Calculated properties

PBE0-D3(BJ) run on gaseous FeF (remark: a ground state's spin is unsure) finished: energy of the broken-symmetry quartet relative to the sextet = 32.6 kJ/mol